First-principles data

formula; case; theory; remark; shortest Mg-O bond distance [Å]; maximum bond distance r_max(Mg–O) [Å]; distance from surface Mg to the bonded F atom of the adsorbate [Å]
MgO(100) (clean surface); "surface Mg atom (bonded to 4 O, and to F of the adsorbate; 0.1 Å below the adsorbate-free surface's top heavy atom) beside reacted hexafluorobutadiene (split into C4F5 (on Mg and O) and F (on Mg)), coverage 0.71 per nm²"; r2SCAN+rVV10; other products may be lower; 2.01; 2.08; 2.20